{"formula": "bare, unpassivated (-111) surface of the monoclinic polymorph of ZrO2", "case": "C atom (bonded to 2 H, C and S) of intact adsorbed BuSH, adsorbed at a surface density of 0.75 × 10¹⁴ per cm²", "xc": "r2SCAN ΔSCF on r2SCAN+rVV10 geometries", "remark": "not checked against measurements; at best metastable, as a reacted form is lower", "core-level C 1s binding-energy shift (relative to C bonded to 2 H, C and S in gaseous BuSH) [eV]": -0.58, "initial-state part of the C 1s shift (relative to C bonded to 2 H, C and S in gaseous BuSH) [eV]": 0.78, "final-state (screening) part of the C 1s shift (relative to C bonded to 2 H, C and S in gaseous BuSH) [eV]": -1.36}
{"formula": "free monolayer of h-BN", "case": "recoil ejection of N from the surface, kick along the outward normal to the N atom, which has 3 N-B bonds to the surface and is outermost, 4.06 nm² cell at 0 K", "xc": "r2SCAN molecular dynamics", "threshold recoil energy [eV]": 20.2, "ratio of the threshold recoil energy to the frozen-atom removal energy": 1.53}
{"formula": "reaction Ru(EtCp)(dmpd)* → Ru(dmpd)* + (EtCp)* on Ru(10-15) precovered with 1.2 (EtCp) per nm²", "case": "1.69 nm² cell, dmpd: 2,4-dimethylpentadienyl", "xc": "optB88-vdW//rev-vdW-DF2", "remark": "the same calculation in rev-vdW-DF2 missed its lab check on clean surfaces' barriers; the barrier may be far too high, as the path may not begin at the reactant's lowest pose; the saddle is mainly another motion than the bond's breaking", "activation barrier from the adsorbed reactant [eV]": 1.27, "energy of the transition state relative to the gas-phase reactant [eV]": -2.60}
{"formula": "amorphous In-Ga-Zn oxide (In:Ga:Zn = 3:1:2)", "case": "Ga atom (bonded to 4 O; 3.09 Å from the defect) at interstitial H (charge +1; as a hydroxyl; nearest metals Zn at 2.4 Å, Zn at 2.5 Å, Zn at 2.7 Å, Zn at 2.8 Å and Ga at 3.1 Å)", "xc": "LAK on r2SCAN geometries", "remark": "such values missed their lab check; a learned potential made the glass", "quadrupole coupling C_Q of ⁷¹Ga [MHz]": 17.4}
{"formula": "bare hexagonal La2O3(0001)", "case": "gain peak (mostly the antisymmetric C-H stretch of CH3 bonded to Si; the lower in wavenumber of 2 such) in the infrared difference spectrum (after less before, reacting groups only, field normal to the surface, 20 cm-1 line width) of the step SiMe3(NMe2) → SiMe3* + NMe2*, lateral cell size 1.2 nm²", "xc": "r2SCAN+rVV10", "remark": "not checked against measurements; the product may have lower forms", "infrared intensity gained (per cell, as that of one line of the same height) [km/mol]": 1.5}
{"formula": "normal spinel magnesium aluminum oxide", "case": "interstitial Ta atom (Ta_i)", "xc": "hybrid DFT (HSE06)", "distance from the Ta atom to its nearest neighbour, O (charge +5) [Å]": 1.90, "distance from the Ta atom to its nearest neighbour, O (charge +4) [Å]": 1.97, "distance from the Ta atom to its nearest neighbour, O (charge +3) [Å]": 2.03, "distance from the Ta atom to its nearest neighbour, O (charge +2) [Å]": 2.11, "distance from the Ta atom to its nearest neighbour, O (charge +1) [Å]": 1.87, "distance from the Ta atom to its nearest neighbour, O (charge 0) [Å]": 1.88}
{"formula": "β-gallium(III) oxide", "sg": "C2/m", "case": "substitutional Li impurity at the Ga site (Li_Ga), charge -1, spin 1/2, on the Ga site with 4 O at a mean 1.84 Å, about Cs symmetry, nucleus: Ga with 6 O at 1.84 to 2.13 Å, 4.3 Å from the atom with the most spin, mean of 2 alike", "xc": "DD-PBE0 on HSE06 geometries", "remark": "the isotropic part lacks core polarization", "isotropic ⁶⁹Ga hyperfine coupling a [MHz]": -3.03, "axial ⁶⁹Ga hyperfine coupling b (A∥ = a + 2b) [MHz]": 0.21}
{"formula": "conversion of Ni(CO)4(g) + 2 Al(CH3)2Cl(g) into NiAl(s) + Al(CH3)Cl2(g) + 4 CO(g) + 3 CH3(g)", "xc": "ωB97M-V with measured sublimation enthalpies and rev-vdW-DF2's formation energy of the solid", "remark": "this method missed its lab check", "reaction enthalpy at 298 K [eV]": 4.93}
{"formula": "reaction Co(iPr-dad)2* → Co(CH3CH(CH3)NCHCNCH(CH3)CH3)(iPr-dad)* + H* on Si-terminated CoSi2(111) precovered with 5.4 Cl per nm²", "case": "1.49 nm² cell, iPr-dad: 1,4-diisopropyl-1,4-diazabutadiene", "xc": "optB88-vdW//rev-vdW-DF2", "remark": "the same calculation in rev-vdW-DF2 missed its lab check on clean surfaces' barriers; the barrier may be too high, as the path starts above the reactants' lowest state", "activation barrier from the adsorbed reactant [eV]": 1.24, "energy of the transition state less that on the clean surface, both relative to the gas [eV]": -0.65}
{"formula": "gaseous Ti(SiH3)(NMe2)3", "case": "name: tris(dimethylamido)(silyl)titanium", "xc": "G0W0@ωB97X-D3(BJ)//ωB97X-D3(BJ)", "remark": "not checked against measurements", "binding energy of occupied level 13 (counted from the highest, with levels of like energy grouped) [eV]": 19.9, "binding energy of occupied level 14 (counted from the highest, with levels of like energy grouped) [eV]": 22.9, "binding energy of occupied level 15 (counted from the highest, with levels of like energy grouped) [eV]": 27.2}
{"formula": "a-In-Zn-O (In:Zn = 2:1) containing an F_i defect", "case": "site where it relaxes to a fluoride ion in the -1 charge state, d(F–Zn) = 2.16 Å, d(F–In) = 2.25, 2.35 Å, E_F = E_C, μ_F = ½E(F2)", "xc": "HSE06 (relaxed in HSE06)", "remark": "a learned potential made the glass; not checked against measurements; one site in one model; includes a lasting rearrangement of the glass", "formation energy (charge -1) [eV]": -2.99}
{"formula": "hydrogen interstitial (H_i) in a-In-Sn-Zn-O with In:Sn:Zn = 4:1:1", "xc": "HSE06 (relaxed in HSE06)", "remark": "a learned potential made the glass; the activation energy is too high, to judge by measurements on In-Ga-Zn oxides", "standard deviation over samples of the long-range migration barrier from the deepest site (charge +1) [eV]": 0.14}
{"formula": "low-density non-crystalline InGaZnO4 (mass density 5.53 g/cm³)", "case": "nearest metal to an H on metal at an O vacancy holding one H (charge -1; with two electrons trapped on metals)", "xc": "DFT (r2SCAN)", "remark": "such values missed their lab check; a learned potential made the glass; some sites may ionize in a larger cell; some sites aren't minima in HSE06; some sites include a lasting rearrangement of the glass; most sites are probably less stable than at charge +1", "size of the quadrupole coupling C_Q of ⁷¹Ga (mean over 15 sites where that is Ga) [MHz]": 20.9, "size of the quadrupole coupling C_Q of ⁷¹Ga (lowest of 15 sites where that is Ga) [MHz]": 11.0, "size of the quadrupole coupling C_Q of ⁷¹Ga (highest of 15 sites where that is Ga) [MHz]": 33.7, "scatter (1σ) of the size of the quadrupole coupling C_Q of ⁷¹Ga (over 15 sites where that is Ga) [MHz]": 6.9}
{"formula": "regular Si-O bond near the a-Al2O3/a-SiO2 interface", "case": "0.4 Å into the amorphous Al2O3 from interface 1, total charge 0, reaction: Si-O + HF → Si-F + H-O", "xc": "r2SCAN+rVV10", "remark": "one path at one site in one model; an end point may not be fully relaxed; not checked against measurements", "energy of the initial state relative to the neutral site alone and HF in the gas [eV]": -0.62, "energy of the transition state relative to the neutral site alone and HF in the gas [eV]": 1.33, "energy of the final state relative to the neutral site alone and HF in the gas [eV]": 0.56}
{"formula": "Ni2Si", "sg": "Pnma", "case": "Mo migration by the vacancy mechanism, on Ni's site, paired with a vacancy of Ni, axes b < a < c", "xc": "DFT (r2SCAN)", "Bader charge of Mo (at the transition state) [e]": 0.40, "magnetic moment of Mo (at the transition state) [μB]": 0, "relaxation volume (at the transition state) [Å³]": 7.6, "shortest Mo-Si distance (at the transition state) [Å]": 2.39, "shortest Mo-Ni distance (at the transition state) [Å]": 2.60}
{"formula": "cubic W (tungsten)", "sg": "Im-3m", "case": "randomly placed Mg atoms on W sites, c = 12.0/100 per lattice site", "xc": "r2SCAN on PBEsol geometries", "density of states at the Fermi level [states/(eV atom)]": 0.48}